Zn₃SeTe₂ in Cc by DFT-LDA → theoretical band gap 0.92 eV
CsLiTlBi in R3m by HSE06 hybrid DFT → theoretical band gap 0.69 eV
InAl₂P₂As(010) surface in Cm, 10.0 Å film by r2SCAN meta-GGA → theoretical band gap 1.43 eV
ilmenite nickel titanate by LDA+U (remark: not the ground state) → theoretical band gap 2.80 eV
LiVOsSn in F-43m by SOGGA (remark: doubtful: the gap is so narrow that the bands may be crossed or inverted) → theoretical band gap 0.14 eV
SrMg₂F₆(11-20) surface in P-31m, 5.2 Å film by r2SCAN meta-GGA → theoretical band gap 7.17 eV
Ba₆PtS₅ in C2/m by HSE12s+SOC → theoretical band gap 3.09 eV
Ti₃Ni₅(110) surface in P4/mmm, 4.3 Å film by DFT (PBEsol) → theoretical band gap 0.00 eV
Lu₂TiO₅ in Cmcm by HSE03 → theoretical band gap 4.60 eV
TaAl in I4₁/amd by optB88-vdW → theoretical band gap 0.00 eV [measured: TaAl (phase not stated): band gap = 0 eV (metallic, no gap)]
Ti₆MoCo₅(010) surface in Cmmm, 18.8 Å film by HISS → theoretical band gap 0.00 eV
WSi₂C₃(100) surface in Imm2, 9.1 Å film by r²SCAN+SOC → theoretical band gap 0.00 eV